DFT results

We ran transition-state theory on rev-vdW-DF2//r2SCAN+rVV10 (no better than guessing on published processes) on the initial uptake of tricarbonyl(2,3-dimethylbutadiene)ruthenium after the inhibitor 3-hexyne (100 Pa; a layer with a one-molecule gap in each cell wherever it stays) on bare Ru(0001) against SiOCH (modelled by methylated amorphous SiO₂ with 2.8 Si-CH₃ and 1.4 OH per nm²) (at 10 Pa precursor) (remark: this method missed its lab check on sticking probabilities; first steps on ideal surfaces, not a film's selectivity; one patch of a glass that a learned potential made; the slab may have a lower form; this approach missed its lab check on selectivity; uptake on Ru(0001) is rough; uptake on SiOCH may be too low) and found that its log10 of the uptake rate on Ru(0001) over that on SiOCH (150 °C) is -4.6.